Calculated properties

formula & space group & theory & volume [Å³/atom] \\
\hline
ordered Hf$_{0.5}$Zr$_{0.5}$As$_{2}$ & Pmn2$_{1}$, no. 31 & LDA & 18.0 \\